We ran OFR2 on CaPd2GeAs (No. 42) and found that its volume per atom is 19 Å3/atom.